fluorine-passivated α-Al2O3(0001) with 15.3 fluorine atoms per nm², reaction Al(NH2)2* + F* → Al vacancy + AlF(NH2)2(g) at a top Al atom (originally bonded to 3 O and 3 F), periodic surface cell, 1.37 nm² in area by r2SCAN+rVV10 (remark: not checked against measurements; a state may be metastable) => desorption energy (E_des) of the etch product 4.97 eV
LaCl3 (10-10) surface, reaction La(CH3COO)2* + Cl* → La vacancy + LaCl(CH3COO)2(g) at a top La atom (originally bonded to 8 Cl), periodic surface cell, 1.96 nm² in area by HSE06-D3(BJ)//r2SCAN+rVV10 (remark: not checked against measurements) => desorption energy (E_des) of the etch product 5.17 eV